Computed values

| formula | symmetry | case | functional | cleavage energy [J/m2] |
|---|---|---|---|---|
| gallium germanium telluride (GaGeTe) | R-3m, No. 166 | two-dimensional (2D) nanosheet, 1-layer-thick film | DFT (LDA) | 0.18 |
| r-BN | R3m | sheet, 4 layers | rev-vdW-DF2 | 0.41 |